CdGeK2Se4 (I-4), (100) slab, 11.3 Å film
functional: DFT-PBEsol
IP: 5.31 eV

BaMg2O3 (Immm), (100) slab, 8.9 Å film
functional: DFT (LDA)
IP: 4.57 eV

Cs2KIrH6 (Fm-3m), (110) surface, 9.3 Å film
functional: DFT-HSE06
IP: 4.23 eV

InAl2P2Sb (I-4m2), (100) surface, 6.2 Å film
functional: LAK
IP: 5.07 eV

gallium(I) tetrachloroaluminate (P21/c), (001) slab, 9.4 Å film
functional: HSE12
IP: 7.81 eV

Cl2FRb (Cm), (010) slab, 4.6 Å film
functional: DFT-PBEsol
IP: 6.65 eV

Ga2SSe (Cm), free-standing 2D crystal, 1 layer
functional: vdW-DF-cx
remark: doubtful
IP: 5.90 eV

HfK2Li2Se4 (C2/m), (010) slab, 6.0 Å film
functional: DFT-r2SCAN
IP: 3.35 eV

CdKSnTe4Tl (I222), (001) slab, 12.7 Å film
functional: HSEsol
IP: 5.95 eV

AlBaF6Li (P312), (11-20) slab, 7.7 Å film
functional: vdW-DF-C09
IP: 7.47 eV

CdRbSe2Tl (C2/m), (010) slab, 4.4 Å film
functional: DFT-HSE06
IP: 4.31 eV

disilicon carbide (I41/amd), (110) slab, 4.6 Å film
functional: HSE03
IP: 5.47 eV

RbSb (P212121), (001) slab, 12.7 Å film
functional: DFT-r2SCAN
IP: 2.24 eV

BiO8V2Y (I-4m2), (100) slab, 3.6 Å film
functional: DFT-r2SCAN
IP: 7.29 eV

Br2ClCr (C2/m), free-standing 2D crystal, 2 layers
functional: HLE17
IP: 8.56 eV

Zr2N2O (I4/mmm), (101) surface, 3.8 Å film
functional: DFT (LDA)
IP: 5.56 eV

arsenic (P-3m1), free-standing 2D crystal, 2 layers
functional: r2SCAN+D4
IP: 5.29 eV

perovskite CoF3Na, (001) slab, 10.7 Å film
functional: DFT-r2SCAN
remark: not the ground state
IP: 4.97 eV

gadolinium disilicate (P21/c), (010) slab, 5.5 Å film
functional: HISS
IP: 7.57 eV

In6Ga2TeSe7, Hg substituting for In (site 3 of 6) in a sheet, 1 in 12
functional: DFT-HSE06
remark: doubtful
IP: 6.16 eV

Cd5S3Se2 (Imm2), (100) slab, 8.4 Å film
functional: r2SCAN+D4
IP: 6.12 eV

S3Sn2Te, free-standing 2D crystal
functional: HISS
IP: 6.73 eV

Re2STe3 (P-1), sheet, 2 layers
functional: mTASK
IP: 4.65 eV

Al3B2P4As (Cm), (010) surface, 7.1 Å film
functional: DFT-r2SCAN
remark: doubtful: the cell isn't fully relaxed
IP: 5.60 eV

Zr3TiS8 (R-3m), sheet, 1 layer
functional: rVV10
IP: 6.45 eV

MoSe4Zr (Cm), free-standing 2D crystal, 1 layer
functional: optPBE-vdW
IP: 5.99 eV

Hf2Se8TiZr (C2/m), free-standing 2D crystal, 2 layers
functional: rev-vdW-DF2
IP: 5.62 eV

bismuth cobaltate (Pnma), (001) slab, 10.6 Å film
functional: HSE12+SOC
IP: 5.28 eV

Mo2SSeTe2, Bi_Se in a sheet, 1 in 6
functional: DFT-HSE06
remark: doubtful
IP: 5.56 eV

ISbZn (Cmcm), free-standing 2D crystal, 1 layer
functional: TASK
IP: 4.95 eV

Cl4CuLi3 (R3m), (11-20) slab, 5.7 Å film
functional: HISS
IP: 7.00 eV

FH2K3 (Immm), (100) slab, 3.9 Å film
functional: DFT-HSE06
IP: 4.29 eV